Calculated properties

Task: estimate the DFT (r2SCAN) result for BeCsAsO$_4$ (#33).
Answer: phonon cut-off frequency ν$_{max}$ 1031 1/cm, zone-center wavenumber ν$_{LO}$ of the highest longitudinal mode 1031 1/cm, phonon band center 413 1/cm, Θ$_D$ from the first moment of the phonon DOS 792 K, largest frequency gap in the phonon band structure 146 1/cm and vibrational zero-point energy 76.8 meV per atom

Task: estimate the DFT (r2SCAN) result for wurtzite InN (P63mc) (remark: may be too low, without LO-TO splitting).
Answer: phonon cut-off frequency ν$_{max}$ 608 1/cm

Q: What does DFT (r2SCAN) give for BiBaO$_2$I (#63)?
A: The phonon cut-off frequency ν$_{max}$ is 551 1/cm, the zone-center wavenumber ν$_{LO}$ of the highest longitudinal mode is 551 1/cm, the phonon band center is 198 1/cm, the Θ$_D$ from the first moment of the phonon DOS is 380 K, the largest frequency gap in the phonon band structure is 8 1/cm and the vibrational zero-point energy is 36.8 meV per atom.

Q: What does DFT (r2SCAN) give for zinc titanium nitride (ZnTiN$_2$) (#122)?
A: The phonon cut-off frequency ν$_{max}$ is 818 1/cm, the zone-center wavenumber ν$_{LO}$ of the highest longitudinal mode is 818 1/cm, the phonon band center is 391 1/cm, the Θ$_D$ from the first moment of the phonon DOS is 750 K, the largest frequency gap in the phonon band structure is 69 1/cm and the vibrational zero-point energy is 72.7 meV per atom.

Task: estimate the DFT (r2SCAN) result for perovskite cupric selenite.
Answer: phonon cut-off frequency ν$_{max}$ 832 1/cm, zone-center wavenumber ν$_{LO}$ of the highest longitudinal mode 832 1/cm, phonon band center 351 1/cm, Θ$_D$ from the first moment of the phonon DOS 674 K, largest frequency gap in the phonon band structure 72 1/cm and vibrational zero-point energy 65.3 meV per atom

Q: What does DFT (r2SCAN) give for TlPdF3 (Pm-3m)?
A: The phonon cut-off frequency ν$_{max}$ is 477 1/cm, the zone-center wavenumber ν$_{LO}$ of the highest longitudinal mode is 477 1/cm, the phonon band center is 173 1/cm, the Θ$_D$ from the first moment of the phonon DOS is 332 K, the largest frequency gap in the phonon band structure is 106 1/cm and the vibrational zero-point energy is 32.2 meV per atom.

Task: estimate the DFT (r2SCAN) result for L12 Pd$_3$Ti.
Answer: phonon cut-off frequency ν$_{max}$ 249 1/cm, phonon band center 156 1/cm, Θ$_D$ from the first moment of the phonon DOS 299 K, largest frequency gap in the phonon band structure 0 1/cm, vibrational zero-point energy 29.0 meV per atom and c$_V$(298 K) 0.258 J/(g K)

Q: What does r2SCAN+rVV10 give for NpCs$_2$Br$_6$ (#225)?
A: The phonon cut-off frequency ν$_{max}$ is 212 1/cm, the zone-center wavenumber ν$_{LO}$ of the highest longitudinal mode is 210 1/cm, the phonon band center is 85 1/cm, the Θ$_D$ from the first moment of the phonon DOS is 163 K, the largest frequency gap in the phonon band structure is 63 1/cm and the vibrational zero-point energy is 15.8 meV per atom.

Q: What does DFT (r2SCAN) give for rock-salt gadolinium monophosphide (remark: may be too low, without LO-TO splitting)?
A: The phonon cut-off frequency ν$_{max}$ is 307 1/cm.

Q: What does r2SCAN+U give for YCrIrO6 (P-31c)?
A: The phonon cut-off frequency ν$_{max}$ is 717 1/cm, the phonon band center is 370 1/cm, the Θ$_D$ from the first moment of the phonon DOS is 709 K, the largest frequency gap in the phonon band structure is 77 1/cm, the vibrational zero-point energy is 68.7 meV per atom and the c$_V$(298 K) is 0.393 J/(g K).

Task: estimate the r2SCAN+rVV10 result for Mg$_5$SrSb$_4$ (#164).
Answer: phonon cut-off frequency ν$_{max}$ 295 1/cm, zone-center wavenumber ν$_{LO}$ of the highest longitudinal mode 263 1/cm, phonon band center 151 1/cm, Θ$_D$ from the first moment of the phonon DOS 290 K, largest frequency gap in the phonon band structure 0 1/cm and vibrational zero-point energy 28.1 meV per atom

Task: estimate the r2SCAN+rVV10 result for Cd$_2$MgTe$_3$ (#9).
Answer: phonon cut-off frequency ν$_{max}$ 266 1/cm, zone-center wavenumber ν$_{LO}$ of the highest longitudinal mode 266 1/cm, phonon band center 121 1/cm, Θ$_D$ from the first moment of the phonon DOS 232 K, largest frequency gap in the phonon band structure 86 1/cm and vibrational zero-point energy 22.5 meV per atom